Computed values

According to ωB97M-V//r²SCAN+rVV10, EtI adsorbed on dried amorphous SiO2, with strained, exposed Si and 1.4 free OH per nm² (coverage 0.69 × 10¹⁴ cm⁻², molecular state) (remark: the same calculation in r2SCAN+rVV10 missed its lab check; one small patch, and a learned potential made the glass; the surface is metastable, as it has a lower form) has a ΔE_ads (negative means binding) of -0.67 eV.
According to PBE0-D3(BJ), the gas-phase reaction SiH2(NMe2)2 → SiH2(NMe2) + NMe2 has a reactant Si-N distance to the leaving group of 1.713 Å, an overall Wiberg-Mayer bond order between the leaving ligand and the rest of the complex of 0.87, a relaxed force constant of the cleaved bond, before cleavage of 427 N/m, a total Bader charge of the departing ligand in the reactant complex of -0.78 e and an unrelaxed electronic dissociation energy of 394 kJ mol⁻¹.
According to HISS, interstitial H near the interface of amorphous SiO2 on amorphous InGaZnO4 (model 2) (5.0 Å into the amorphous InGaZnO4 from interface 1, bonded to 1 O at charge +1, bonded to 2 In at charge -1) (remark: one site in one model; one charge is only metastable; the glass itself may hold the carrier; the same calculation in HSE06 missed its lab check) has an ε(+1/-1) − E_VBM, a-InGaZnO4 of 3.99 eV.
At the r²SCAN level, CsCu4S3 [P4/mmm] (relaxed using the r2SCAN functional) shows a ρ₀λ product along a (constant mean free path approximation) of 21.6 ×10⁻¹⁶ Ω m², a ρλ along the c axis at constant λ of 213 ×10⁻¹⁶ Ω m² and a ρλ (constant λ, from direction-averaged σ) of 30.8 ×10⁻¹⁶ Ω m².
At the PBEsol on r²SCAN+rVV10 geometries level, an unsupported 6-cation-layer HfO2 (101) slab cleaved from the tetragonal P42/nmc phase (indexed with a = 3.6 Å, b = 3.6 Å, c = 5.2 Å, no adsorbates, Ca-doped in the first cation layer, 1 Ca on Hf sites and 1 O vacancy per 45 Å² cell) (remark: not checked against measurements; includes the doped film's leaving its phase) shows a solution energy (taking up rock-salt CaO and giving off monoclinic HfO2) of -2.277 eV per Ca and a change in vacuum-level discontinuity on dopant incorporation (surface near the dopants minus remote surface) of 1.42 eV.
At the GGA-PBEsol level, Co segregated at the Σ9 (114)[1-10] symmetric tilt grain boundary in bcc W (0.85 nm² per solute atom) (remark: only its sign in r2SCAN was checked against measurements) shows a change in ideal work of separation per segregant atom, Rice-Wang thermodynamic model, segregant at its most favourable site on either fracture surface (negative if embrittling) of 0.00 eV.
According to scalar-relativistic ωB97M-V, an isolated pair of neutral Ca and Tl atoms (lowest electronic state found, head-on collision, by centre-of-mass energy) (remark: not checked against measurements; lacks spin-orbit coupling, which matters here) has a distance of closest approach at 1 eV of 2.467 Å, a distance of closest approach at 3 eV of 2.162 Å, a distance of closest approach at 10 eV of 1.810 Å, a distance of closest approach at 30 eV of 1.487 Å and a distance of closest approach at 100 eV of 1.153 Å.
According to ωB97M-V//ωB97X-D3(BJ), the gas-phase dissociation SiCl(NHMe)⁻ → SiCl⁻ + NHMe (remark: not checked against measurements) has a dissociation energy (T = 0 K) of 3.30 eV.